| Crystal | Space group | System | Theory | Remark | Result |
|---|---|---|---|---|---|
| Ti2Mn2CoIrSi2 | P-4m2 | (100) face, outermost layer TiMnCoSi, subsurface TiMnIrSi | DFT-r2SCAN | - | electron work function 4.39 eV |
| Cd4Te3Se | R3m | F_Se center, in the growth limit that most favours this defect | r²SCAN+rVV10 with HSE06 band edges | - | defect formation enthalpy with the Fermi energy at midgap 0.99 eV |
| manganese(III) phosphate | Pnma | V_Mn (q = 0) center, Mn-rich chemical potentials | r²SCAN+U | - | Δμ_tot 3 μ_B |
| LiSrP3O9 | P-1 | (011) face, outermost layer Li, subsurface half a plane of O, SrO and O | DFT-r2SCAN | - | surface LUMO depth below the bulk conduction band minimum 0.55 eV; mean in-plane tensile surface stress -0.5 N/m |
| cadmium arsenate | P21/c | Li_Cd center, crystallographic site 4e, x/a = 0.36, y/b = 0.69, z/c = 0.63 | r²SCAN with HSE06 band edges | - | transition level ε(0/−) measured from the VBM 1.16 eV; transition level ε(0/−) measured down from the CBM 2.34 eV |
| Ga3O3(PO4) | R3m | Zn_Ga center, in the growth limit that most favours this defect | r²SCAN with HSE06 band edges | further charges may be stable | defect formation enthalpy with the Fermi energy at midgap 1.12 eV |
| GaCrNbO6 | P42nm | (100) face, outermost layer 3 O, subsurface GaCrNb | DFT-r2SCAN | - | mean in-plane tensile surface stress 0.8 N/m |
| Sr5Nb5O17 | Pnnm | Nb and Sr on each other's sites, charge: 0 | DFT-r2SCAN | - | antisite pair formation energy (nearby sites) 3.29 eV |
| Na4Ge2Se5 | P-1 | (001) surface, ending in half a plane of Na over Se, from the bulk band edges | DFT-HSE06 | - | ionization potential (IP) 5.10 eV |
| defect chalcopyrite zinc aluminum selenide | - | (110) face, outermost layer half a plane of AlSe2, subsurface ZnAlSe2 | DFT-r2SCAN | - | γ_avg 0.65 J/m²; energy of filled surface states above the top of the valence band 0.99 eV; directionally averaged mean tensile surface stress f 0.1 N/m |
| lead titanate | C2/c | Tl_Pb center | r²SCAN with HSE06 band edges | - | transition level ε(+/−) measured from the VBM 0.99 eV; transition level ε(+/−) measured down from the CBM 2.86 eV |
| BaBe2Si2O7 | Pmn21 | self-localized electron | DFT-r2SCAN | - | polaron stabilization energy 0.62 eV; trap level below the conduction band edge 3.40 eV; lattice distortion energy 2.78 eV; hopping energy barrier E_hop 0.62 eV |